DFT results

| Formula | Space group | Method | Result |
|---|---|---|---|
| V4Cr2Ga3C3 | No. 15 | r2SCAN | mean Bader effective charge QB of V 1.25 e; mean Bader effective charge QB of Cr 0.92 e; mean Bader effective charge QB of Ga -0.56 e; mean Bader effective charge QB of C -1.72 e |
| Zr2In3 | No. 43 | r2SCAN | mean Bader effective charge QB of Zr 1.13 e; mean Bader effective charge QB of In -0.75 e |
| MnCr2V3(PO4)6 | No. 1 | r²SCAN+U | mean Bader effective charge QB of Mn 1.64 e; mean Bader effective charge QB of Cr 1.99 e; mean Bader effective charge QB of V 2.14 e; mean Bader effective charge QB of P 3.90 e; mean Bader effective charge QB of O -1.48 e |
| Rb4AuO | No. 63 | r²SCAN+rVV10 | mean Bader effective charge QB of Rb 0.62 e; mean Bader effective charge QB of Au -0.99 e; mean Bader effective charge QB of O -1.49 e |
| SrPd4Au2 | No. 139 | r2SCAN | mean Bader effective charge QB of Sr 1.40 e; mean Bader effective charge QB of Pd -0.22 e; mean Bader effective charge QB of Au -0.26 e |
| Ni2RhIr2 | No. 12 | r2SCAN | mean Bader effective charge QB of Ni 0.24 e; mean Bader effective charge QB of Rh -0.01 e; mean Bader effective charge QB of Ir -0.23 e |
| Rb3Cd2MnF9 | No. 164 | r²SCAN+U | mean Bader effective charge QB of Rb 0.91 e; mean Bader effective charge QB of Cd 1.49 e; mean Bader effective charge QB of Mn 1.65 e; mean Bader effective charge QB of F -0.82 e |
| K3Mn2SnBr9 | No. 164 | r²SCAN+U+rVV10 | mean Bader effective charge QB of K 0.90 e; mean Bader effective charge QB of Mn 1.35 e; mean Bader effective charge QB of Sn 1.23 e; mean Bader effective charge QB of Br -0.74 e |
| FeRhP6 | No. 12 | r2SCAN | mean Bader effective charge QB of Fe 0.44 e; mean Bader effective charge QB of Rh -0.02 e; mean Bader effective charge QB of P -0.07 e |
| C10H14MnO9 | No. 2 | r²SCAN+rVV10 | mean Bader effective charge QB of Mn 1.60 e; mean Bader effective charge QB of H 0.31 e; mean Bader effective charge QB of C 0.54 e; mean Bader effective charge QB of O -1.26 e |
| RuAl6 | Cmcm | r2SCAN | mean Bader effective charge QB of Ru -5.43 e; mean Bader effective charge QB of Al 0.91 e |
| Sr2Pd3Zn | No. 194 | r2SCAN | mean Bader effective charge QB of Sr 1.28 e; mean Bader effective charge QB of Pd -0.86 e; mean Bader effective charge QB of Zn 0.01 e |